{"formula": "Ba3CaPd2O6", "sg": "C2", "xc": "DFT-HSE06", "calculated electronic band gap [eV]": 2.1}
{"formula": "MgPSe3", "sg": "R-3", "case": "two-dimensional (2D) nanosheet, 1 layer", "xc": "rVV10", "energy of cleavage [J/m^2]": 0.3}
{"formula": "BeZn3Te4", "sg": "I-42m", "case": "(100) surface, 6.0 Å film", "xc": "DFT-PBEsol", "ionisation energy [eV]": 5.2}
{"formula": "LaNi2Al5", "sg": "Immm", "xc": "HSE12s+SOC", "calculated electronic band gap [eV]": 0.0}
{"formula": "CuBSe2", "sg": "Pna21", "case": "(010) surface, 7.3 Å film", "xc": "HLE16", "ionisation energy [eV]": 6.7}
{"formula": "WRuCu2Al6", "sg": "Amm2", "case": "(010) surface, 4.3 Å film", "xc": "DFT-HSE06", "E_vac − EF [eV]": 4.2}
{"formula": "Ir2AuZn3", "sg": "C2/m", "case": "Ga substituting for Zn (8-fold site), 1 in 12", "xc": "DFT-HSE06", "energy of substitution [eV]": -0.5}
{"formula": "Ba5As2", "sg": "C2/c", "case": "(001) surface, 4.3 Å film", "xc": "DFT-PBEsol", "E_vac − EF [eV]": 2.1}
{"formula": "Tl5Br4I", "sg": "C2/m", "case": "(110) surface, 8.9 Å film", "xc": "HSEsol", "ionisation energy [eV]": 6.0}
{"formula": "Nb4Si4BiSb3", "sg": "I4mm", "xc": "DFT-r2SCAN", "density of states within about 0.4 eV of the Fermi energy [states/eV per atom]": 0.216, "mixing energy relative to NbSiSb and NbSiBi in the P4/nmm structure [meV per atom]": 7.156}
{"formula": "Hf5Se9Te", "sg": "P3m1", "case": "Br substituting for Se (site 1 of 9), 1 in 27", "xc": "rVV10", "density of states within about 0.4 eV of the Fermi energy [states/eV per atom]": 0.248}
{"formula": "Ba3Zn3Ga", "sg": "P-1", "case": "Zr substituting for Ba (7-fold site), 1 in 12", "xc": "DFT-r2SCAN", "density of states within about 0.4 eV of the Fermi energy [states/eV per atom]": 0.750}
{"formula": "Ba2HfSe4", "sg": "I4/mmm", "xc": "DFT-PBEsol", "ΔEf [eV per atom]": -1.8}
{"formula": "Rh2ZnIn2", "sg": "P4/mbm", "xc": "SevenNet-l3i5 (machine-learned potential)", "lowest optical phonon frequency at Γ (imaginary shown as negative) [cm⁻¹]": 51.71}
{"formula": "TiW2Al5", "sg": "P4/mmm", "case": "point defect Al_Ti^{×}, 32-atom cell, from the pure elements", "xc": "MACE-MPA-0 (machine-learned potential)", "formation enthalpy [eV]": 0.4}
{"formula": "TiIr2Ga", "sg": "I4/mmm", "case": "(100) surface, 8.1 Å film", "xc": "BLYP", "remark": "doubtful: it includes the strain energy of another functional's geometry", "γ_surf [J/m^2]": 1.5}